- the gas-phase ion-pair formation e⁻ + MgH(NEt2) → MgH⁻ + NEt2⁺ (rearranged) + e⁻: CCSD(T)//ωB97X-D3(BJ) (remark: not checked against measurements) 0 K thermochemical limit for the reaction 7.42 eV
- gas-phase dissociative ionization e⁻ + GaCl2(hfac) → GaCl(hfac) + Cl⁺ + 2 e⁻, hfac: hexafluoroacetylacetonato: B2GP-PLYP-D3(BJ)//ωB97X-D3(BJ) (remark: not checked against measurements) 0 K thermochemical limit for the reaction 17.27 eV
- WF5⁺ + OH + 2e⁻ channel in electron ionization of gas-phase WF5(OH): CCSD(T)//ωB97X-D3(BJ) (remark: not checked against measurements) 0 K thermochemical limit for the reaction 13.23 eV
- gas-phase ion-pair formation e⁻ + CrO2(OEt)2 → CrO2(OEt)⁻ + OEt⁺ (rearranged) + e⁻: PBE0-D3(BJ)//ωB97X-D3(BJ) (remark: not checked against measurements; the double hybrid and the other functionals disagree) 0 K thermochemical limit for the reaction 6.68 eV
- gas-phase dissociative ionization e⁻ + BMe2(acac) → BMe(acac) + CH3⁺ + 2 e⁻, acac: acetylacetonato: PBE0-D3(BJ)//ωB97X-D3(BJ) (remark: not checked against measurements) 0 K thermochemical limit for the reaction 12.16 eV
- gas-phase dissociative electron attachment e⁻ + MgCp2(NH3) → MgCp(NH3)⁻ (as loosely held pieces) + Cp: PBE0-D3(BJ)//ωB97X-D3(BJ) (remark: not checked against measurements) 0 K thermochemical limit for the reaction 2.54 eV
- gas-phase dissociative electron attachment e⁻ + Mo(EtCp)H2 → Mo(EtCp)H + H⁻: CCSD(T)//ωB97X-D3(BJ) (remark: not checked against measurements; a ground state's spin is unsure) 0 K thermochemical limit for the reaction 2.04 eV
- gas-phase dissociative electron attachment e⁻ + Mg(NH2)(NEt2) → Mg(NEt2)⁻ + NH2: CCSD(T)//ωB97X-D3(BJ) (remark: not checked against measurements) 0 K thermochemical limit for the reaction 2.56 eV
- the gas-phase dissociative ionization e⁻ + SeMe(OtBu) → Se(OtBu)⁺ + CH3 + 2 e⁻: B2GP-PLYP-D3(BJ)//ωB97X-D3(BJ) (remark: not checked against measurements) 0 K thermochemical limit for the reaction 10.53 eV
- gas-phase ion-pair formation e⁻ + Cu(acac)(PMe3) → Cu(PMe3)⁺ + acac⁻ + e⁻, acac: acetylacetonato: r2SCAN-D4//ωB97X-D3(BJ) (remark: not checked against measurements) 0 K thermochemical limit for the reaction 7.01 eV
- the gas-phase ion-pair formation e⁻ + Hf(NH2)2(NMe2) → Hf(NH2)2⁻ + NMe2⁺ (rearranged) + e⁻: CCSD(T)//ωB97X-D3(BJ) (remark: not checked against measurements) 0 K thermochemical limit for the reaction 9.36 eV
- gas-phase dissociative electron attachment e⁻ + Hf(OMe)4(SMe2) → Hf(OMe)3(SMe2) + OCH3⁻: PBE0-D3(BJ)//ωB97X-D3(BJ) (remark: not checked against measurements) 0 K thermochemical limit for the reaction 3.48 eV
- the gas-phase dissociative ionization e⁻ + Hf(MeCp)Me → Hf(MeCp) + CH3⁺ + 2 e⁻: CCSD(T)//ωB97X-D3(BJ) (remark: not checked against measurements; spin-contaminated) 0 K thermochemical limit for the reaction 12.74 eV
- the gas-phase dissociative ionization e⁻ + InMe2(SiMe3) → InMe2 + SiMe3⁺ + 2 e⁻: CCSD(T)//ωB97X-D3(BJ) (remark: not checked against measurements) 0 K thermochemical limit for the reaction 8.94 eV
- gas-phase dissociative electron attachment e⁻ + Sc(NH2)(OiPr)2 → Sc(NH2)(OiPr) + OiPr⁻: ωB97M-V//ωB97X-D3(BJ) (remark: not checked against measurements) 0 K thermochemical limit for the reaction 3.35 eV
- gas-phase dissociative ionization e⁻ + MoCl5(OSiMe3) → MoCl4(OSiMe3) + Cl⁺ + 2 e⁻: ωB97M-V//ωB97X-D3(BJ) (remark: not checked against measurements; far from the other functionals) 0 K thermochemical limit for the reaction 13.95 eV
- gas-phase dissociative ionization e⁻ + ZnEt2(NH3) → ZnEt2⁺ + NH3 + 2 e⁻: CCSD(T)//ωB97X-D3(BJ) (remark: not checked against measurements) 0 K thermochemical limit for the reaction 8.56 eV
- gas-phase dissociative electron attachment e⁻ + Co(EtCp)F → CoF + EtCp⁻: B2GP-PLYP-D3(BJ)//ωB97X-D3(BJ) (remark: not checked against measurements; a ground state's spin is unsure) 0 K thermochemical limit for the reaction 1.96 eV
- electron-attachment-induced CO loss from gas-phase Mn(CF3)(CO)5 giving Mn(CF3)(CO)4⁻: r2SCAN-D4//ωB97X-D3(BJ) (remark: not checked against measurements) 0 K thermochemical limit for the reaction -1.12 eV
- gas-phase dissociative ionization e⁻ + MgCp(SiMe3) → Mg(SiMe3) + Cp⁺ + 2 e⁻: PBE0-D3(BJ)//ωB97X-D3(BJ) (remark: not checked against measurements) 0 K thermochemical limit for the reaction 11.73 eV
- gas-phase ion-pair formation e⁻ + Hf(NMe2)(OH)2 → Hf(OH)2⁻ + NMe2⁺ (rearranged) + e⁻: CCSD(T)//ωB97X-D3(BJ) (remark: not checked against measurements) 0 K thermochemical limit for the reaction 9.28 eV
- the gas-phase dissociative electron attachment e⁻ + Ru(acac)2(cod) → Ru(acac)(cod)⁻ + acac, acac: acetylacetonato, cod: 1,5-cyclooctadiene: PBE0-D3(BJ)//ωB97X-D3(BJ) (remark: not checked against measurements) 0 K thermochemical limit for the reaction 1.73 eV
- gas-phase dissociative ionization e⁻ + SeH(OSiMe3) → Se(OSiMe3) + H⁺ + 2 e⁻: ωB97M-V//ωB97X-D3(BJ) (remark: not checked against measurements) 0 K thermochemical limit for the reaction 16.38 eV
- gas-phase dissociative electron attachment e⁻ + NbF5(NMe3) → NbF4(NMe3) + F⁻: PBE0-D3(BJ)//ωB97X-D3(BJ) (remark: not checked against measurements) 0 K thermochemical limit for the reaction 1.99 eV